PET-OMat-S (machine-learned potential) gives AuRhNb in I4mm (remark: doubtful: the cell is unstable against strain in DFT) a compression modulus of 183 GPa.
DFT-r2SCAN predicts that AgPtNaGe₂ in I4̄m2 has a compression modulus of 75 GPa.
DFT-PBEsol predicts that ZnCdMg₂Se₃S in Cm has a compression modulus of 54 GPa.
DFT-HSE06 predicts that GaRh₂B₂ in I4/mmm has a compression modulus of 232 GPa.
PET-OMAD-S (machine-learned potential) gives RuTi₃ in Pm3̄n (remark: doubtful: the cell is unstable against strain in DFT) a compression modulus of 144 GPa.
PET-OMat-S (machine-learned potential) predicts that CuLaGe₂ in R3̄m has a compression modulus of 79 GPa.
optB88-vdW gives ZrHfSe₂Te₂ in P3̄m1 a compression modulus of 31 GPa.
SevenNet-0 (machine-learned potential) gives SnBaAs in P2₁/m a compression modulus of 34 GPa.
HISS predicts that Cu₂SrSiS₄ in I4̄2m has a compression modulus of 62 GPa.
DFT-PBEsol predicts that Cu₃Ru₅ in P6̄m2 has a compression modulus of 254 GPa.
DFT-PBEsol gives Zr₃C₂ in P3̄m1 a compression modulus of 150 GPa.
DFT-PBEsol gives RuZn₃ in P6₃/mmc a compression modulus of 157 GPa.